DFT results

Compound & Symmetry & System & Theory & Result \\
\hline
TmLu$_2$Fe$_9$ & R$\bar{3}$m & (02$\bar{2}$1) slab & r2SCAN & γ$_{surf}$ 1.88 J/m² \\
Sc$_5$Pd$_4$Si$_6$ & Immm & (013) slab & r2SCAN+rVV10 & electron work function 3.74 eV \\